Calculations on AlFe3Zr2 in P63/mmc with r²SCAN+DMFT at 600 K with a fixed double counting, paramagnetic yield a DMFT spectral gap in the paramagnetic state of 0.0 eV, a maximum DMFT instantaneous local moment √⟨m_z²⟩ of 2.01 Bohr magnetons and a DMFT long-time local moment along one axis in the paramagnetic state, maximum over sites of 0.99 Bohr magnetons.

Calculations on ScTi2Co3 in P4/mmm with r²SCAN+DMFT at 600 K with a fixed double counting, paramagnetic yield a DMFT spectral gap in the paramagnetic state of 0.0 eV, a DMFT local moment μ_loc (instantaneous) of 1.584 Bohr magnetons and a long-time local moment from DMFT of 0.35 Bohr magnetons.

Calculations on D023 Pd3Mn with r²SCAN+DMFT at 600 K with a fixed double counting, paramagnetic yield a DMFT spectral gap in the paramagnetic state of 0.0 eV, a maximum DMFT instantaneous local moment √⟨m_z²⟩ of 4.22 Bohr magnetons and a DMFT long-time local moment along one axis in the paramagnetic state, maximum over sites of 4.10 Bohr magnetons.

With PBEsol+DMFT at 600 K with a fixed double counting, paramagnetic, we obtain for Co8Mn3Si5 in Pm-3m a DMFT spectral gap in the paramagnetic state of 0.0 eV, a maximum DMFT instantaneous local moment √⟨m_z²⟩ of 3.53 Bohr magnetons and a DMFT long-time local moment along one axis in the paramagnetic state, maximum over sites of 3.34 Bohr magnetons.

Calculations on orthorhombic Co2Si (double counting: fixed, bands: pbesol, kelvin: 600) with PBEsol+DMFT at 600 K with a fixed double counting, paramagnetic yield a DMFT spectral gap in the paramagnetic state of 0.0 eV, a m*/m_band (DMFT) of 1.58, a γ per formula unit (DMFT) of 14.6 mJ/(mol K²), a DMFT long-time local moment along one axis in the paramagnetic state, maximum over sites of 0.29 Bohr magnetons and a maximum DMFT instantaneous local moment √⟨m_z²⟩ of 1.41 Bohr magnetons. Measurements on Co2Si (Pnma) find a band gap of 0 eV (metallic, no gap).

With r²SCAN+DMFT at 600 K with a fixed double counting, paramagnetic, we obtain for CoHfSi in Pnma a DMFT spectral gap in the paramagnetic state of 0.0 eV, a m*/m_band (DMFT) of 1.21, a γ per formula unit (DMFT) of 6.0 mJ/(mol K²), a DMFT local moment μ_loc (instantaneous) of 1.371 Bohr magnetons and a long-time local moment from DMFT of 0.16 Bohr magnetons.

With PBEsol+DMFT at 600 K with a fixed double counting, paramagnetic, we obtain for NbZr3C4 in Pm-3m a DMFT spectral gap in the paramagnetic state of 0.0 eV, a m*/m_band (DMFT) of 1.00, a γ per formula unit (DMFT) of 4.6 mJ/(mol K²), a DMFT local moment μ_loc (instantaneous) of 1.648 Bohr magnetons and a long-time local moment from DMFT of 0.00 Bohr magnetons.

With r²SCAN+DMFT at 600 K with a fixed double counting, paramagnetic, we obtain for Heusler ZnCo2Ge a DMFT spectral gap in the paramagnetic state of 0.0 eV, a m*/m_band (DMFT) of 1.48, a γ per formula unit (DMFT) of 7.5 mJ/(mol K²), a maximum DMFT instantaneous local moment √⟨m_z²⟩ of 1.33 Bohr magnetons and a DMFT long-time local moment along one axis in the paramagnetic state, maximum over sites of 0.20 Bohr magnetons.

Calculations on Fe5Ga2Si in I4/mmm with r²SCAN+DMFT at 600 K with a fixed double counting, paramagnetic yield a DMFT spectral gap in the paramagnetic state of 0.0 eV, a maximum DMFT instantaneous local moment √⟨m_z²⟩ of 2.13 Bohr magnetons and a DMFT long-time local moment along one axis in the paramagnetic state, maximum over sites of 1.39 Bohr magnetons.

Calculations on CoNd3P2 in Pnma with PBEsol+DMFT at 600 K with a fixed double counting, paramagnetic (remark: 4f levels left out; 4f moments left out) yield a DMFT spectral gap in the paramagnetic state of 0.0 eV, a m*/m_band (DMFT) of 1.11, a γ per formula unit (DMFT) of 15.5 mJ/(mol K²), a DMFT local moment μ_loc (instantaneous) of 1.441 Bohr magnetons and a long-time local moment from DMFT of 0.17 Bohr magnetons.

With r²SCAN+DMFT at 600 K with J = 0.31 eV, paramagnetic, we obtain for bilayer ruthenate Ru2Ca3O7 (j: 0.31, double counting: following, bands: r2scan, kelvin: 600) a DMFT spectral gap in the paramagnetic state of 0.0 eV, a DMFT long-time local moment along one axis in the paramagnetic state, maximum over sites of 0.89 Bohr magnetons and a maximum DMFT instantaneous local moment √⟨m_z²⟩ of 1.66 Bohr magnetons.

Calculations on Chevrel-phase Mo6NaSe8 (double counting: fixed, kelvin: 600) with PBEsol+DMFT at 600 K with a fixed double counting, paramagnetic yield a DMFT spectral gap in the paramagnetic state of 0.0 eV, a m*/m_band (DMFT) of 1.12, a γ per formula unit (DMFT) of 26.0 mJ/(mol K²), a DMFT long-time local moment along one axis in the paramagnetic state, maximum over sites of 0.10 Bohr magnetons and a maximum DMFT instantaneous local moment √⟨m_z²⟩ of 1.73 Bohr magnetons.

With r²SCAN+DMFT at 600 K with a fixed double counting, paramagnetic, we obtain for AlCo2Fe2 in R-3m a DMFT spectral gap in the paramagnetic state of 0.0 eV, a maximum DMFT instantaneous local moment √⟨m_z²⟩ of 2.46 Bohr magnetons and a long-time local moment from DMFT of 2.07 Bohr magnetons.

Calculations on GaV2N MAX phase with r²SCAN+DMFT at 600 K with a fixed double counting, paramagnetic yield a DMFT spectral gap in the paramagnetic state of 0.0 eV and a m*/m_band (DMFT) of 1.32.

With PBEsol+DMFT at 600 K with a fixed double counting, paramagnetic, we obtain for Co3Mn2Si in P63/mmc (double counting: fixed, bands: pbesol, kelvin: 600) a DMFT spectral gap in the paramagnetic state of 0.0 eV, a long-time local moment from DMFT of 3.47 Bohr magnetons and a maximum DMFT instantaneous local moment √⟨m_z²⟩ of 3.65 Bohr magnetons.

Calculations on Tb2Cr2C3 in C2/m with r²SCAN+DMFT at 600 K with a fixed double counting, paramagnetic (remark: 4f levels left out; 4f moments left out) yield a DMFT spectral gap in the paramagnetic state of 0.0 eV, a m*/m_band (DMFT) of 1.20, a γ per formula unit (DMFT) of 12.2 mJ/(mol K²), a DMFT local moment μ_loc (instantaneous) of 1.863 Bohr magnetons and a long-time local moment from DMFT of 0.23 Bohr magnetons.